## Ag<sub>2</sub>CdO<sub>4</sub> (space group I4<sub>1</sub>/a), at 600 K
r²SCAN results
upper cut-off frequency enclosing 50% of the integrated spectral thermal conductivity κ(ω) for 100 nm grains: 67 cm-1
upper cut-off frequency enclosing 90% of the integrated spectral thermal conductivity κ(ω) for 100 nm grains: 254 cm-1